Calculated properties

We ran DFT-r2SCAN on phosphorus incorporated on the nitrogen sublattice (P_N) in Al1 C1 N2 Ti4 (space group P6_3/mmc, No. 194) (with 8.33% phosphorus) and found that its electronic density of states near the Fermi level (within about 0.4 eV) is 0.389 states/eV per atom.

When boron incorporated on the carbon sublattice (B_C) in Ag1 C1 Ca2 Ni1 (space group P4/mmm, No. 123) (1-in-6 replacement) is calculated with DFT-PBEsol, the electronic density of states near the Fermi level (within about 0.4 eV) is 0.392 states/eV per atom.

We ran DFT-r2SCAN on aluminum incorporated on the nickel sublattice (Al_Ni) in B2 Ni1 Ru2 (space group P4/mbm, No. 127) (1-in-8 replacement) and found that its electronic density of states near the Fermi level (within about 0.4 eV) is 0.620 states/eV per atom.

We ran DFT-r2SCAN on cadmium incorporated on the titanium sublattice (Cd_Ti) in L12 TiAl3 (space group Pm-3m, No. 221) (with 11.1% cadmium) and found that its electronic density of states near the Fermi level (within about 0.4 eV) is 0.462 states/eV per atom.

We ran HSEsol on Au5Ag4In3 (space group Cm) (remark: doubtful) and found that its electronic density of states near the Fermi level (within about 0.4 eV) is 0.217 states/eV per atom.

When Se6 Sn3 Te2 Zr1 (space group P1, No. 1) is calculated with r2SCAN+D3(BJ) (remark: doubtful: the cells may differ in a second way, such as a distortion that only some of them made, so their differences needn't come from the stated change), the electronic density of states near the Fermi level (within about 0.4 eV) is 0.358 states/eV per atom.

When C7 Nb3 Ta4 (space group R-3m, No. 166) is calculated with DFT-HSE06, the electronic density of states near the Fermi level (within about 0.4 eV) is 0.269 states/eV per atom.

When a neutral Mg-on-Rh antisite in Mg2RhAu (space group P4/mmm) (32-atom cell) is calculated with r2SCAN+SOC, the electronic density of states near the Fermi level (within about 0.4 eV) is 0.294 states/eV per atom.

We ran DFT-r2SCAN on a neutral tantalum vacancy (V_Ta) (next to 5 As, 3 P and 3 Ta) in As4 Mo1 P4 Ta3 (space group Cm, No. 8) (36-atom supercell) and found that its electronic density of states near the Fermi level (within about 0.4 eV) is 0.317 states/eV per atom.

We ran DFT-PBEsol on the neutral boron interstitial (B_i) in Au1 Ni1 Sb1 (space group F-43m, No. 216) (24-atom supercell) and found that its electronic density of states near the Fermi level (within about 0.4 eV) is 0.473 states/eV per atom.

When Sn2Si5C (space group Pm) is calculated with DFT-r2SCAN, the electronic density of states near the Fermi level (within about 0.4 eV) is 0.198 states/eV per atom.

We ran optPBE-vdW on Ge4 Si1 Sn1 (space group P1, No. 1) and found that its electronic density of states near the Fermi level (within about 0.4 eV) is 0.053 states/eV per atom.

When Co substituting for Ni in YNi4Zn8 (space group C2/m) (1 in 8) is calculated with DFT-PBEsol, the electronic density of states near the Fermi level (within about 0.4 eV) is 0.560 states/eV per atom.

When Pd substituting for Ru (site 2 of 2) in Ru2Si (space group Pnma) (1 in 16) is calculated with DFT-PBEsol, the electronic density of states near the Fermi level (within about 0.4 eV) is 0.760 states/eV per atom.

When Cu3 Ni5 (space group R-3m, No. 166) is calculated with DFT-r2SCAN, the electronic density of states near the Fermi level (within about 0.4 eV) is 0.951 states/eV per atom, the spin polarization P close to the Fermi level is -60.31 % and the largest atomic spin magnetic moment is 0.591 μ_B.

We ran DFT-PBEsol on lithium incorporated on the magnesium sublattice (Li_Mg) in Ba1 Mg2 Si2 (space group I4/mmm, No. 139) (1-in-10 replacement) and found that its electronic density of states near the Fermi level (within about 0.4 eV) is 0.299 states/eV per atom.

We ran DFT-PBEsol on aluminum incorporated on the gallium sublattice (Al_Ga) (3-fold site) in Ba4 Ga5 In1 Sr1 (space group P-6m2, No. 187) (1-in-20 replacement) and found that its electronic density of states near the Fermi level (within about 0.4 eV) is 0.596 states/eV per atom.

When manganese incorporated on the copper sublattice (Mn_Cu) (next to 8 Cu and 4 Ni) in Cu3 Ni1 (space group P4/mmm, No. 123) (1-in-24 replacement) is calculated with DFT-r2SCAN, the electronic density of states near the Fermi level (within about 0.4 eV) is 0.634 states/eV per atom, the spin polarization P close to the Fermi level is -22.01 %, the net μ_spin per cell is 5.636 μ_B and the largest atomic spin magnetic moment is 3.763 μ_B.

When germanium incorporated on the tin sublattice (Ge_Sn) in Mo3 S6 Se2 Sn1 (space group P3m1, No. 156) (1-in-4 replacement) is calculated with GFN1-xTB (tight binding), the electronic density of states near the Fermi level (within about 0.4 eV) is 0.100 states/eV per atom.

We ran r2SCAN+SOC on scandium incorporated on the tantalum sublattice (Sc_Ta) in C4 Si1 Ta1 Ti6 (space group P-6m2, No. 187) (1-in-4 replacement) and found that its electronic density of states near the Fermi level (within about 0.4 eV) is 0.425 states/eV per atom.

We ran DFT-HSE06 on the neutral oxygen interstitial (O_i) in In1 S1 Ti2 (space group R3m, No. 160) (28-atom supercell) and found that its electronic density of states near the Fermi level (within about 0.4 eV) is 0.493 states/eV per atom.

When the neutral hydrogen interstitial (H_i) in N3 Zr4 (space group C2/m, No. 12) (42-atom supercell) is calculated with DFT-HSE06, the electronic density of states near the Fermi level (within about 0.4 eV) is 0.306 states/eV per atom.

When pyrochlore Ca2Ru2O7 is calculated with DFT-HSE06 (remark: doubtful: the cells may be in different spin or electronic states, so their differences needn't come from the stated change), the electronic density of states near the Fermi level (within about 0.4 eV) is 0.432 states/eV per atom.

When Cu3 Ga1 Ta1 Ti1 (space group Amm2, No. 38) is calculated with DFT-r2SCAN, the electronic density of states near the Fermi level (within about 0.4 eV) is 0.873 states/eV per atom and the alloy formation enthalpy from the Cmmm parent compounds Ti2Cu3Ga and Ta2Cu3Ga is 33.06 meV atom⁻¹.

We ran DFT-PBEsol on Al1 Ga3 Sr2 (space group P-6m2, No. 187) and found that its electronic density of states near the Fermi level (within about 0.4 eV) is 0.478 states/eV per atom.

We ran DFT-HSE06 on bismuth incorporated on the indium sublattice (Bi_In) in L12 Ag3In (1-in-8 replacement) (remark: doubtful) and found that its electronic density of states near the Fermi level (within about 0.4 eV) is 0.289 states/eV per atom.

When lacunar spinel Ti4GaS8 is calculated with SCAN+rVV10, the electronic density of states near the Fermi level (within about 0.4 eV) is 0.636 states/eV per atom.

We ran DFT-PBEsol on neutral tantalum on the aluminum site (Ta_Al) (site 3 of 6) in Al12 Nb3 Ta1 (space group P2/m, No. 10) (32-atom supercell) and found that its electronic density of states near the Fermi level (within about 0.4 eV) is 0.282 states/eV per atom.

We ran r2SCAN+D3(BJ)-ATM+SOC on a neutral molybdenum interstitial (Mo_i) in Mo2 S8 Ti1 W1 (space group Pmm2, No. 25) (24-atom supercell) (remark: doubtful: the cells may differ in a second way, such as a distortion that only some of them made, so their differences needn't come from the stated change) and found that its electronic density of states near the Fermi level (within about 0.4 eV) is 0.296 states/eV per atom.

We ran DFT-r2SCAN on C1 La6 O5 (space group C2/m, No. 12) and found that its electronic density of states near the Fermi level (within about 0.4 eV) is 0.364 states/eV per atom.

We ran MS-PBEl on a neutral Mo-on-Zr antisite (8-fold site) in Zr3MoRh2 (space group P4/mmm) (24-atom cell) and found that its electronic density of states near the Fermi level (within about 0.4 eV) is 0.852 states/eV per atom.

We ran DFT-PBEsol on Nb6 Pd1 Ta1 (space group I4/mmm, No. 139) and found that its electronic density of states near the Fermi level (within about 0.4 eV) is 0.896 states/eV per atom.